Simulation summary

Calculations on Hf0.5Zr0.5O2 in the polar orthorhombic Pca2_1 structure doped with Ge at 3.12% of cation sites and containing uncompensated O vacancies at 3.12% of O sites (0 GPa, one Zr16Hf15GeO62 quasirandom supercell, spatially uniform +P to −P switching, tetragonal pathway) with r2SCAN+rVV10 (remark: not checked against measurements) yield a switching barrier of 45.1 meV per formula unit, an energy of the reversed state relative to the start, with the dopants left in place of 29.3 meV per formula unit and a spontaneous polarization (half the charge switched along c) of 47.9 μC/cm².
Calculations on wurtzite AlN with La on 16.7% of the cation sites (stress-free, one quasi-random Al40La8N48 cell, uniform polarization reversal through the layered hexagonal structure) with DFT (r2SCAN) (remark: not checked against measurements) yield a switching barrier of 337.3 meV per formula unit, an energy of the reversed state relative to the start, with the dopants left in place of 11.1 meV per formula unit and a spontaneous polarization (half the charge switched along c) of 121.9 μC/cm².
With r2SCAN+rVV10, we obtain for polar orthorhombic (Pca21) ZrO2 with Al on 3.12% of the cation sites and Ta on 3.12% of the cation sites (stress-free, one quasi-random Zr30AlTaO64 cell, uniform polarization reversal through the tetragonal structure) (remark: not checked against measurements) a switching barrier of 30.7 meV per formula unit, an energy of the reversed state relative to the start, with the dopants left in place of 0.0 meV per formula unit and a spontaneous polarization (half the charge switched along c) of 50.9 μC/cm².
Calculations on polar orthorhombic (Pca21) Hf0.5Zr0.5O2 with Ga on 3.12% of the cation sites and Ta on 3.12% of the cation sites (zero stress, single Hf15Zr15GaTaO64 SQS, homogeneous polarization switching via Pbcm, O ions crossing the cation planes) with DFT (LDA) (remark: not checked against measurements) yield a switching barrier of 143.3 meV per formula unit, an energy of the reversed state relative to the start, with the dopants left in place of -0.5 meV per formula unit and a spontaneous polarization (half the charge switched along c) of 68.9 μC/cm².